The (110) surface of zinc-blende AlP (F-43m) (11.7 Å film) was studied in PBE0@PBE, where its electron affinity equals 3.92 eV.
Within LDA, a sheet of Sn2AsPCl2 (Pm) (3 layers) (remark: doubtful) is found to have a workfunction of 4.52 eV.
Within PBEsol, the (112̄0) facet of Pb₂SeTe (R3̄m, #166) (slab thickness = 8.9 Å) is found to have an average nearest-neighbor distance of 2.899 Å, a z_max − z_min of the slab's atomic positions of 6.900 Å and a minimum interatomic distance of 2.852 Å.
A neutral Se antisite on the Te site (SeTe) in MoSeTe (P6̄m2, #187) (24 atoms/cell) was studied in HSE06@PBE, where its computed largest energy gap near the Fermi level equals 0.990 eV and its computed occupied-unoccupied gap equals 0.990 eV.
Within MACE-MPA-0+D3(BJ) (machine-learned potential), the (11-20) surface of Al2PSb (P3m1) (12.3 Å film) is found to have a surface energy per unit area of 0.65 J m-2.
The (100) facet of Ge₄Si (C2/m, #12) (slab thickness 5.7 Å, H-passivated) was studied in LDA, where its z_max − z_min of the non-H nuclei in the slab equals 4.498 Å and its smallest separation between two non-hydrogen atoms equals 2.370 Å.
The (110) facet of LiMg₂Pt (Fm3̄m, #225) (slab thickness = 11.3 Å) was studied in PBEsol, where its N(E) within ~0.2 eV of E_F equals 0.399 states/eV per atom.
A neutral Ta vacancy in VTaC2 (R-3m) (28-atom cell) was studied in PBE, where its N(E) within ~0.4 eV of E_F equals 0.389 states/eV per atom.
The (112̄0) facet of GeSiCSn (R3m, #160) (slab thickness = 5.6 Å) was studied in WC, where its N(E) within ~0.2 eV of E_F equals 0.421 states/eV per atom.
A neutral C antisite on the Si site (CSi) (next to 3 C) in Si₅C₃ (P1, #1) (32 atoms/cell) was studied in r2SCAN, where its average outward relaxation of the first-neighbor shell around the defect equals -0.243 Å and its maximum displacement of a host atom from its unrelaxed position equals 0.261 Å.
Within PBEsol, a neutral W antisite on the Ti site (WTi) (site 2 of 2) in Ti₃WSi₈ (C2, #5) (36-atom supercell, referenced to the pure elements) is found to have a ΔE_f of 2.01 eV.
Within r2SCAN, the (100) facet of IrPdGe (P4/nmm, #129) (slab thickness = 3.9 Å) is found to have a N(E) within ~0.2 eV of E_F of 0.817 states/eV per atom.